Crystal  Symmetry  Method  Cell volume per atom [Å³ per atom]
Rb$_{2}$Ra$_{2}$SO$_{2}$  C2/m  GGA-PBEsol  31.4